{"compound": "YAgS2", "space_group": "I41md", "method": "DD-r2SCANH with spin-orbit coupling", "excess of the smallest direct bandgap over the fundamental bandgap at the DD-r2SCANH level [eV]": 1.37}